First-principles data

4H polytype of SiC (P6₃mc) with gallium substituted for 2.78% of its carbon atoms (1.3×10²¹ dopants per cm³), ordered array of neutral impurities on hexagonal (h) sites, 4 nearest-neighbor Si, pure host's r2SCAN lattice, local symmetry 3m, spin-orbit coupling neglected
functional: TASK on r2SCAN geometries
remark: not checked against measurements; another form is close in energy, and other methods may prefer it
magnetic moment per dopant: 0.93 μB
magnetic moment on Ga: 0.23 μB
magnetic moment on Ga's neighbors: 0.17 μB

W-doped InGaZnO4 (R3m, 11.1% of In sites substituted, 1.4×10²¹ cm⁻³), crystal with Ga and Zn in separate layers, periodic array of neutral dopants, at the undoped r2SCAN lattice, site symmetry m
functional: r²SCAN
remark: not checked against measurements
magnetic moment per dopant: 2.5 μB
mean linear lattice strain if the cell were freed: 0.022 %
lattice strain along c if the cell were freed: -0.114 %
lattice strain perpendicular to c if the cell were freed: 0.091 %
linear lattice strain per dopant density: 0.16 Å³
theoretical change in the band gap from the dopants' lattice strain alone: 0.001 eV

cubic SiC (3C, F-43m) with 6.25% of the carbon atoms replaced by gallium (3.0×10²¹ cm⁻³), periodic dopant array, charge state q = 0, cell fixed to the undoped r2SCAN lattice, local symmetry -43m
functional: r²SCAN
remark: not checked against measurements; the moment in the relaxation may come from a coarse k-mesh
magnetic moment per dopant: 0.36 μB

B-substituted 4H-SiC (P63mc, dopant concentration 3.8×10²⁰ cm⁻³, 0.781% of C positions), ordered neutral k-site dopants, 4 Si neighbors, undoped-host lattice (r2SCAN), site sym. 3m, w/o SOC
functional: TASK on r2SCAN geometries
remark: not checked against measurements; another form is close in energy, and other methods may prefer it; its carriers are neither clearly free nor bound
magnetic moment per dopant: 0.64 μB
magnetic moment on B: 0.10 μB
magnetic moment on B's neighbors: 0.06 μB

heavily germanium-doped GaN (P63mc, 6.25% of the nitrogen replaced, 2.7×10²¹ dopant atoms/cm³), non-SOC calculation, ordered array of neutral impurities, host at its undoped r2SCAN lattice constants
functional: HSE06 on r2SCAN geometries
remark: not checked against measurements
magnetic moment per dopant: 0.78 μB
magnetic moment on Ge: 0.24 μB
magnetic moment on Ge's neighbors: 0.14 μB

Cl-doped 2H-MoSe2 (P63/mmc, 6.25% of Se sites substituted, 2.0×10²¹ cm⁻³), bulk layered structure, periodically repeated neutral impurities, r2SCAN+rVV10 lattice of the pure host, spin-orbit coupling not included
functional: r2SCAN on r2SCAN+rVV10 geometries
remark: not checked against measurements
magnetic moment per dopant: 0.90 μB
magnetic moment on Cl: 0.04 μB
magnetic moment on Cl's neighbors: 0.97 μB

crystalline silicon (Fd-3m) with 3.9×10²⁰ cm⁻³ of nitrogen impurities occupying 0.781% of the lattice sites, neutral impurities periodically arranged on sites of 3m symmetry, undoped crystal's r2SCAN cell dimensions, no spin-orbit interaction
functional: TASK on r2SCAN geometries
remark: not checked against measurements; another form is close in energy, and other methods may prefer it
magnetic moment per dopant: 1 μB
magnetic moment on N: 0.05 μB
magnetic moment on N's neighbors: 0.28 μB

tetragonal SnO2 (P42/mnm) with 6.25% of the Sn atoms replaced by W (1.7×10²¹ cm⁻³), non-SOC calculation, ordered array of neutral impurities, host at its undoped r2SCAN lattice constants
functional: r²SCAN
remark: not checked against measurements; dopant states pin the Fermi level, so the carrier count is an estimate
magnetic moment per dopant: 1.5 μB
magnetic moment on W: 1.13 μB
magnetic moment on W's neighbors: -0.02 μB

Fd-3m diamond doped to a level of 2.8×10²¹/cm³ by replacing 1.56% of its C with N, neutral impurities periodically arranged on sites of 3m symmetry, undoped crystal's r2SCAN cell dimensions, no spin-orbit interaction
functional: HSE06 on r2SCAN geometries
remark: not checked against measurements
magnetic moment per dopant: 1 μB
magnetic moment on N: 0.18 μB
magnetic moment on N's neighbors: 0.41 μB

crystalline SiGe (F-43m) containing 6.25 N_Ge impurities per hundred Ge sites (1.5×10²¹ cm⁻³), ordered alloy, neutral dopants in a periodic supercell, undoped r2SCAN lattice parameters, 3m site symmetry, without SOC
functional: HSE06 on r2SCAN geometries
remark: not checked against measurements; another form is close in energy, and other methods may prefer it
magnetic moment per dopant: 1 μB
magnetic moment on N: 0.05 μB
magnetic moment on N's neighbors: 0.24 μB

2H-MoSe2 (P63/mmc) with Br on 6.25% of the Se sites (2.0×10²¹ cm⁻³), bulk layered crystal, periodic array of neutral dopants, at the undoped r2SCAN+rVV10 lattice, no spin-orbit coupling
functional: HSE06 on r2SCAN+rVV10 geometries
remark: not checked against measurements; its carriers are neither clearly free nor bound
magnetic moment per dopant: 0.98 μB
magnetic moment on Br: 0.04 μB
magnetic moment on Br's neighbors: 1.25 μB

B-substituted 4H-SiC (P63mc, dopant concentration 7.6×10²⁰ cm⁻³, 1.56% of C positions), ordered neutral k-site dopants, 4 Si neighbors, undoped-host lattice (r2SCAN), site sym. 3m, w/o SOC
functional: r²SCAN
remark: not checked against measurements; another form is close in energy, and other methods may prefer it; the moment in the relaxation may come from a coarse k-mesh; its carriers are neither clearly free nor bound
magnetic moment per dopant: 0.17 μB